At the PBEsol level, Si substituting for Ga (site 2 of 3) in Ga3AsSb2 [Cmc21] (4.17% Si) shows a calculated ε(lowest unoccupied) − ε(highest occupied) of 0.000 eV.

According to LDA, Sb replacing Te (site 3 of 3) in ordered MoS$_{0.5}$Te$_{1.5}$ [P3m1, No. 156] (with 16.7% antimony) has a calculated ε(lowest unoccupied) − ε(highest occupied) of 0.000 eV.

According to PBEsol, As substituting for S (site 1 of 5) in a sheet of Hf2Zr3S10 (10% As) has a calculated ε(lowest unoccupied) − ε(highest occupied) of 0.000 eV.

According to PBEsol, In4As3Sb [Cm] has a calculated ε(lowest unoccupied) − ε(highest occupied) of 0.000 eV.